{"compound": "Ba2AuTe2F2", "space_group": "P-4m2", "system": "neutral vacancy on the F sublattice (site 2 of 2), 28-atom host supercell", "method": "r2SCAN", "mean outward shift of the defect site's first shell of neighbours [Å]": 0.164, "largest shift of a host atom [Å]": 0.173}
{"compound": "ordered In0.2Ga0.4Al0.4P", "space_group": "Cm", "method": "MS0", "hole mass (harmonic mean over directions) [m_e]": 0.329}